Relaxed structures from a DFT study of Ag on Si's site in SiC (F-43m)

They can include metastable forms and reference structures, such as a clean host or a free molecule. Learned potentials proposed many of the starting structures, and made any amorphous part.

A periodic cell (AgC256Si255, net moment 3 μB), relaxed in r2SCAN:
512
Lattice="0 17.4268 0 -17.4268 0 0 0 0 17.4268" pbc="T T T"
Si -13.07 0.001 0
Si -8.714 0.001 0
Si -4.358 0.001 0
Ag 0 0.001 0
Si -10.892 2.18 0
Si -6.536 2.18 0
Si -2.204 2.204 0.004
Si -13.058 4.371 -0.002
Si -8.714 4.359 0
Si -4.37 4.37 0.001
Si -0.001 4.358 0
Si -15.248 6.536 0
Si -10.888 6.54 -0.001
Si -6.54 6.54 0
Si -2.18 6.536 0
Si -13.07 8.714 0
Si -8.714 8.714 0
Si -4.359 8.714 -0.001
Si -0.001 8.714 0
Si -15.248 10.891 0
Si -10.888 10.888 0
Si -6.54 10.888 -0.001
Si -2.18 10.891 -0.001
Si -13.058 13.057 0.001
Si -8.714 13.069 0
Si -0.001 13.069 0
Si -15.224 15.223 0.004
Si -10.892 15.248 0
Si -6.536 15.248 -0.001
C -11.981 1.091 1.09
C -7.625 1.09 1.089
C -3.273 1.093 1.092
C -14.136 3.293 1.093
C -9.803 3.269 1.089
C -5.45 3.271 1.091
C -1.093 3.273 1.092
C -16.337 5.447 1.09
C -7.626 5.448 1.09
C -11.973 5.455 1.09
C -3.271 5.45 1.091
C -14.159 7.625 1.089
C -9.801 7.627 1.089
C -5.448 7.626 1.09
C -1.09 7.625 1.089
C -16.338 9.803 1.089
C -11.98 9.801 1.09
C -7.627 9.801 1.089
C -3.269 9.803 1.089
C -14.157 11.977 1.091
C -9.802 11.979 1.089
C -5.455 11.973 1.09
C -1.091 11.981 1.09
C -3.292 14.135 1.093
C -16.336 14.155 1.092
C -11.978 14.156 1.091
C -7.625 14.158 1.089
C -14.155 16.335 1.092
C -9.803 16.338 1.089
C -5.447 16.337 1.09
C -16.192 1.237 1.236
C -1.237 16.191 1.236
Si -10.892 0 2.179
Si -6.536 0.001 2.179
Si -2.204 0.005 2.204
Si -13.064 2.183 2.183
Si -8.714 2.18 2.179
Si -4.362 2.182 2.181
Si -0.005 2.205 2.204
Si -15.245 4.364 2.182
Si -10.889 4.361 2.18
Si -6.538 4.359 2.18
Si -2.182 4.362 2.181
Si -13.068 6.539 2.179
Si -8.714 6.537 2.179
Si -4.359 6.538 2.18
Si -0.001 6.536 2.179
Si -15.249 8.714 2.179
Si -10.891 8.714 2.179
Si -6.537 8.714 2.179
Si -2.18 8.714 2.179
Si -13.069 10.889 2.18
Si -8.714 10.891 2.179
Si -4.36 10.889 2.179
Si -0.001 10.891 2.179
Si -15.246 13.066 2.181
Si -10.89 13.068 2.18
Si -6.538 13.067 2.179
Si -2.183 13.064 2.182
Si -17.423 15.223 2.204
Si -13.066 15.246 2.181
Si -8.714 15.248 2.179
Si -4.364 15.245 2.182
Si -15.224 17.423 2.204
C -14.136 1.094 3.292
C -9.803 1.09 3.269
C -5.45 1.091 3.271
C -1.093 1.093 3.272
C -16.334 3.292 3.292
C -11.976 3.272 3.271
C -7.626 3.269 3.269
C -3.27 3.27 3.27
C -9.802 5.448 3.269
C -5.448 5.448 3.269
C -14.156 5.452 3.271
C -1.091 5.45 3.271
C -16.338 7.625 3.268
C -11.98 7.626 3.269
C -7.625 7.625 3.269
C -3.27 7.626 3.269
C -14.159 9.801 3.269
C -9.803 9.802 3.269
C -5.449 9.801 3.269
C -1.09 9.803 3.268
C -16.337 11.978 3.271
C -11.98 11.98 3.269
C -7.626 11.979 3.269
C -3.272 11.976 3.271
C -1.094 14.136 3.291
C -14.158 14.158 3.27
C -9.801 14.158 3.269
C -5.452 14.156 3.271
C -16.336 16.335 3.272
C -11.978 16.337 3.271
C -7.625 16.338 3.269
C -3.292 16.334 3.291
Si -13.058 -0.001 4.37
Si -8.714 0 4.358
Si -4.37 0.002 4.37
Si -0.001 0.001 4.358
Si -15.245 2.183 4.363
Si -10.889 2.18 4.36
Si -6.538 2.181 4.359
Si -2.182 2.182 4.362
Si -13.068 4.36 4.359
Si -8.714 4.359 4.358
Si -4.359 4.359 4.359
Si -0.002 4.37 4.37
Si -15.248 6.538 4.359
Si -10.891 6.537 4.358
Si -6.537 6.537 4.358
Si -2.181 6.538 4.359
Si -13.069 8.714 4.358
Si -8.714 8.714 4.358
Si -4.359 8.714 4.358
Si -0.001 8.714 4.358
Si -15.247 10.889 4.359
Si -10.891 10.891 4.358
Si -6.537 10.891 4.358
Si -2.18 10.889 4.36
Si -13.069 13.068 4.358
Si -8.714 13.069 4.358
Si -4.36 13.068 4.359
Si 0.001 13.058 4.37
Si -15.246 15.246 4.362
Si -10.89 15.247 4.359
Si -6.538 15.248 4.36
Si -2.183 15.245 4.363
C -16.338 1.091 5.446
C -7.626 1.09 5.448
C -3.271 1.091 5.45
C -9.802 3.27 5.448
C -5.448 3.269 5.447
C -1.092 3.271 5.45
C -11.98 5.448 5.448
C -7.625 5.447 5.447
C -3.27 5.448 5.447
C -14.158 7.626 5.448
C -9.803 7.625 5.447
C -5.448 7.625 5.447
C -1.091 7.626 5.447
C -16.338 9.802 5.448
C -11.981 9.802 5.447
C -7.625 9.802 5.447
C -3.27 9.801 5.448
C -14.159 11.98 5.447
C -9.803 11.98 5.447
C -5.448 11.979 5.448
C -16.337 14.157 5.45
C -11.98 14.158 5.447
C -7.626 14.158 5.448
C -14.157 16.336 5.45
C -9.802 16.337 5.448
C -1.091 16.338 5.446
C -11.973 1.091 5.454
C -14.156 3.272 5.451
C -16.337 5.455 5.454
C -1.091 11.973 5.454
C -3.272 14.156 5.451
C -5.455 16.337 5.454
Si -15.248 0.001 6.536
Si -10.888 0 6.539
Si -6.54 0.001 6.539
Si -2.18 0.001 6.536
Si -13.068 2.18 6.538
Si -8.714 2.18 6.536
Si -4.359 2.181 6.538
Si -0.001 2.18 6.536
Si -15.248 4.36 6.538
Si -10.891 4.359 6.536
Si -6.536 4.359 6.536
Si -2.181 4.359 6.538
Si -13.069 6.537 6.536
Si -8.714 6.536 6.536
Si -4.359 6.537 6.536
Si -0.001 6.54 6.539
Si -15.248 8.714 6.536
Si -10.892 8.714 6.536
Si -6.536 8.714 6.536
Si -2.18 8.714 6.536
Si -13.07 10.891 6.536
Si -8.714 10.891 6.536
Si -4.359 10.891 6.536
Si -0.001 10.888 6.539
Si -15.248 13.069 6.537
Si -10.891 13.069 6.536
Si -6.537 13.069 6.536
Si -2.18 13.068 6.538
Si -13.069 15.247 6.538
Si -8.714 15.248 6.536
Si -4.36 15.248 6.538
Si -0.001 15.248 6.536
C -14.159 1.09 7.624
C -9.801 1.09 7.626
C -5.448 1.09 7.625
C -1.09 1.09 7.624
C -16.338 3.269 7.624
C -11.979 3.27 7.626
C -7.625 3.269 7.625
C -3.27 3.269 7.626
C -14.158 5.448 7.625
C -9.803 5.447 7.625
C -5.447 5.447 7.624
C -1.091 5.448 7.625
C -16.338 7.627 7.626
C -11.98 7.625 7.625
C -7.625 7.625 7.624
C -3.27 7.625 7.625
C -14.159 9.802 7.624
C -9.803 9.803 7.624
C -5.448 9.802 7.625
C -1.091 9.801 7.626
C -16.338 11.98 7.625
C -11.98 11.98 7.624
C -7.625 11.98 7.625
C -3.27 11.979 7.625
C -14.159 14.158 7.626
C -9.803 14.159 7.625
C -5.448 14.158 7.625
C -1.09 14.159 7.624
C -16.338 16.338 7.624
C -11.98 16.337 7.626
C -7.627 16.338 7.626
C -3.269 16.338 7.624
Si -13.07 0.001 8.713
Si -8.714 0 8.713
Si -4.358 0.001 8.713
Si -0.001 0.001 8.713
Si -15.249 2.18 8.713
Si -10.891 2.18 8.713
Si -6.537 2.18 8.713
Si -2.18 2.18 8.713
Si -13.069 4.359 8.713
Si -8.714 4.358 8.713
Si -4.359 4.359 8.713
Si -0.001 4.358 8.713
Si -15.248 6.537 8.713
Si -10.892 6.536 8.713
Si -6.536 6.536 8.713
Si -2.18 6.537 8.713
Si -13.07 8.714 8.713
Si -8.714 8.714 8.713
Si -4.358 8.714 8.713
Si -0.001 8.714 8.713
Si -15.248 10.891 8.713
Si -10.891 10.891 8.713
Si -6.536 10.891 8.713
Si -2.18 10.891 8.713
Si -13.069 13.069 8.713
Si -8.714 13.069 8.713
Si -4.359 13.069 8.713
Si -0.001 13.069 8.713
Si -15.249 15.249 8.713
Si -10.891 15.248 8.713
Si -6.537 15.248 8.713
Si -2.18 15.249 8.713
C -16.338 1.09 9.802
C -11.98 1.09 9.801
C -7.627 1.09 9.8
C -3.269 1.09 9.802
C -14.159 3.269 9.8
C -9.803 3.269 9.802
C -5.448 3.27 9.801
C -1.091 3.269 9.802
C -16.338 5.448 9.801
C -11.98 5.447 9.802
C -7.625 5.447 9.802
C -3.27 5.448 9.801
C -14.159 7.625 9.802
C -9.803 7.625 9.802
C -5.448 7.625 9.802
C -1.091 7.627 9.8
C -16.338 9.801 9.8
C -11.98 9.802 9.802
C -7.625 9.803 9.802
C -3.27 9.803 9.802
C -14.158 11.979 9.801
C -9.802 11.98 9.802
C -5.448 11.98 9.802
C -1.091 11.98 9.801
C -16.338 14.159 9.802
C -11.979 14.158 9.801
C -7.625 14.159 9.802
C -3.27 14.158 9.8
C -14.159 16.338 9.802
C -9.801 16.338 9.8
C -5.448 16.338 9.801
C -1.09 16.338 9.802
Si -15.248 0.001 10.891
Si -10.888 0.001 10.887
Si -6.54 0 10.887
Si -2.18 0.001 10.89
Si -13.069 2.181 10.889
Si -8.714 2.18 10.89
Si -4.36 2.18 10.888
Si -0.001 2.18 10.89
Si -15.248 4.359 10.889
Si -10.891 4.359 10.891
Si -6.537 4.359 10.89
Si -2.18 4.36 10.888
Si -13.069 6.536 10.891
Si -8.714 6.536 10.891
Si -4.359 6.537 10.89
Si -0.001 6.54 10.887
Si -15.248 8.714 10.89
Si -10.891 8.714 10.891
Si -6.536 8.714 10.891
Si -2.18 8.714 10.89
Si -13.069 10.891 10.89
Si -8.714 10.891 10.891
Si -4.359 10.891 10.89
Si -0.001 10.888 10.887
Si -15.248 13.067 10.888
Si -10.891 13.069 10.89
Si -6.536 13.069 10.89
Si -2.181 13.069 10.889
Si -13.068 15.248 10.888
Si -8.714 15.248 10.89
Si -4.359 15.247 10.889
Si -0.001 15.248 10.891
C -14.157 1.091 11.977
C -9.802 1.09 11.979
C -5.455 1.091 11.972
C -1.091 1.091 11.98
C -16.337 3.271 11.977
C -11.98 3.269 11.979
C -7.626 3.27 11.978
C -3.272 3.272 11.975
C -14.159 5.448 11.979
C -9.803 5.447 11.979
C -5.448 5.448 11.979
C -1.091 5.455 11.972
C -16.338 7.626 11.979
C -11.98 7.625 11.979
C -7.625 7.625 11.98
C -3.27 7.626 11.979
C -14.158 9.801 11.979
C -9.802 9.802 11.979
C -5.448 9.803 11.98
C -1.091 9.802 11.979
C -16.337 11.973 11.972
C -11.979 11.979 11.979
C -7.625 11.98 11.98
C -3.269 11.98 11.979
C -14.156 14.156 11.975
C -9.802 14.158 11.978
C -5.448 14.158 11.979
C -1.092 14.156 11.977
C -16.338 16.338 11.98
C -11.973 16.337 11.972
C -7.626 16.337 11.979
C -3.271 16.337 11.977
Si -13.058 0.002 13.057
Si -8.714 0 13.069
Si -4.37 -0.001 13.056
Si -0.001 0.001 13.069
Si -15.246 2.182 13.065
Si -10.89 2.181 13.068
Si -6.538 2.18 13.067
Si -2.183 2.183 13.063
Si -13.069 4.359 13.068
Si -8.714 4.359 13.068
Si -4.36 4.36 13.067
Si 0.001 4.37 13.057
Si -15.247 6.538 13.068
Si -10.891 6.537 13.068
Si -6.537 6.537 13.068
Si -2.18 6.539 13.067
Si -13.069 8.714 13.068
Si -8.714 8.714 13.069
Si -4.359 8.714 13.068
Si -0.001 8.714 13.069
Si -15.248 10.889 13.067
Si -10.891 10.891 13.068
Si -6.537 10.891 13.068
Si -2.181 10.889 13.068
Si -13.068 13.068 13.067
Si -8.714 13.069 13.068
Si -4.359 13.068 13.068
Si -0.002 13.057 13.057
Si -15.245 15.245 13.063
Si -10.889 15.248 13.066
Si -6.538 15.247 13.068
Si -2.182 15.246 13.065
C -3.292 1.094 14.134
C -1.094 3.292 14.135
C -16.335 14.135 14.135
C -14.136 16.334 14.135
C -16.336 1.092 14.154
C -11.978 1.091 14.156
C -7.625 1.09 14.158
C -14.158 3.27 14.157
C -9.801 3.27 14.157
C -5.452 3.272 14.155
C -11.98 5.448 14.158
C -7.626 5.449 14.157
C -16.337 5.45 14.156
C -3.272 5.452 14.155
C -14.159 7.626 14.158
C -9.803 7.625 14.158
C -5.449 7.626 14.157
C -1.091 7.625 14.158
C -16.338 9.802 14.158
C -11.979 9.801 14.157
C -7.625 9.803 14.158
C -3.27 9.801 14.158
C -14.156 11.976 14.155
C -9.801 11.979 14.157
C -5.448 11.98 14.158
C -1.092 11.977 14.156
C -11.976 14.156 14.155
C -7.627 14.158 14.158
C -3.27 14.157 14.157
C -9.803 16.338 14.158
C -5.45 16.336 14.155
C -1.093 16.335 14.154
Si -15.224 0.005 15.223
Si -10.891 0.001 15.247
Si -6.536 0 15.247
Si -17.423 2.204 15.223
Si -13.066 2.182 15.245
Si -8.714 2.18 15.247
Si -4.364 2.183 15.244
Si -15.246 4.362 15.245
Si -10.89 4.359 15.246
Si -6.539 4.36 15.247
Si -2.183 4.364 15.244
Si -13.069 6.538 15.246
Si -8.714 6.537 15.247
Si -4.36 6.539 15.247
Si -0.001 6.536 15.247
Si -15.249 8.714 15.248
Si -10.891 8.714 15.247
Si -6.537 8.714 15.247
Si -2.18 8.714 15.247
Si -13.068 10.889 15.247
Si -8.714 10.891 15.247
Si -4.359 10.889 15.246
Si -0.001 10.891 15.247
Si -15.245 13.064 15.244
Si -10.889 13.067 15.247
Si -6.538 13.068 15.246
Si -2.182 13.065 15.245
Si -13.064 15.245 15.244
Si -8.714 15.248 15.247
Si -4.362 15.245 15.245
Si -0.005 15.223 15.223
Si -2.204 17.423 15.222
C -1.237 1.236 16.19
C -16.192 16.191 16.19
C -14.155 1.093 16.335
C -9.803 1.09 16.337
C -5.447 1.09 16.336
C -16.336 3.273 16.335
C -11.978 3.272 16.336
C -7.625 3.269 16.337
C -3.292 3.292 16.333
C -9.802 5.448 16.337
C -1.091 5.447 16.337
C -14.157 5.45 16.336
C -5.455 5.455 16.336
C -16.338 7.625 16.337
C -11.98 7.626 16.337
C -7.627 7.627 16.336
C -3.269 7.625 16.337
C -14.159 9.802 16.337
C -9.801 9.801 16.336
C -5.448 9.802 16.336
C -1.09 9.803 16.337
C -16.338 11.981 16.337
C -11.973 11.973 16.336
C -7.626 11.979 16.336
C -3.272 11.977 16.335
C -14.136 14.136 16.334
C -9.803 14.159 16.337
C -5.45 14.156 16.335
C -1.093 14.154 16.334
C -11.981 16.337 16.337
C -7.625 16.338 16.337
C -3.273 16.335 16.334
Si -15.224 2.205 17.423
Si -4.37 13.057 17.425
Si -2.205 15.223 17.422
